First-principles data

## initially bare Nb(110), after adsorbing 3.3 H per nm², 0.92 nm² cell
rev-vdW-DF2//r2SCAN+rVV10 results
remark: r2SCAN+rVV10 missed its lab check on level shifts
surface work function: 4.66 eV
work function change relative to the unmodified surface: -0.06 eV

## c-In2O3, Ir-for-In substitution, charge +3, spin 3/2, on the In site with 6 O at a mean 2.18 Å, about S6 symmetry, nucleus: O with 4 In at 2.09 to 2.29 Å, 4.02 Å from the atom with the most spin, mean of 6 alike
HSE06 results
PAW-sphere p spin population of the atom: 0.033 electrons

## NiSi (space group Pnma), dissolved V, rich limits set by the pure elements or spontaneous vacancies, ignoring other compounds
PBEsol on r2SCAN geometries results
remark: not checked against measurements
Ni-rich equilibrium activation enthalpy of interstitial diffusion, with its most stable site as the zero of energy: 3.54 eV
Si-rich equilibrium activation enthalpy of interstitial diffusion, with its most stable site as the zero of energy: 4.14 eV

## gas-phase Ta(CH3)F4···Al(CH3)3 adduct formed prior to ligand exchange to Ta(CH3)2F3 and Al(CH3)2F, spin singlet
PW6B95-D3(BJ)//ωB97X-D3(BJ) results
remark: not checked against measurements
relative enthalpy ΔH at 298 K (isolated reactants taken as zero): -44.5 kJ/mol

## CH3/Rh(111) precovered with hfac at a density of 1.3 nm⁻², 1.57 nm² cell, hfac: hexafluoroacetylacetonate
RPBE//rev-vdW-DF2 results
remark: the same calculation in rev-vdW-DF2 missed its lab check on clean surfaces; the clean surface's cell may differ in width
change in E_ads with respect to the pristine surface (positive = less strongly bound): -0.10 eV

## (V_N + 2H) defect near the interface of Si3N4 on the polar surfaces of Al0.25Ga0.75N, amorphous Si3N4 on Al0.25Ga0.75N(0001) (metal polarity), interface 1, 1.2 Å into the Si3N4
HISS results
remark: one site in one model; the same calculation in HSE06 missed its lab check
(+1/-1) charge transition level above the VBM of Al0.25Ga0.75N: 4.06 eV

## amorphous SiO2 surface with 4.1 OH groups per nm², band of the O-H stretch of hydrogen-bonded OH bonded to Si (one mode per cell) at the reacting site before the step O-H* + (O)2MoCl3* → (O)3MoCl2* + HCl (earlier: MoCl5 binds at O-H and loses Cl as HCl, then the grafted group loses Cl as HCl to another O-H), 1.5 nm² surface cell
PBEsol results
remark: such values missed their lab check in r2SCAN+rVV10; one small patch, and a learned potential made the glass
vibrational frequency in the harmonic approximation: 3370 cm^-1

## Ti on Si's site near the interface of pseudomorphic Si0.75Ge0.25 on Si(001), 2.1 Å into the Si0.75Ge0.25 from interface 1, at a site bonded to 4 Si, Fermi level at the VBM of Si0.75Ge0.25, against hcp Ti and Si
HISS results
remark: one site in one model; a hybrid's energy for a metal is a doubtful reference; not checked against measurements
formation energy of the defect with charge q = 0: 2.01 eV
formation energy of the defect with charge q = -1: 2.66 eV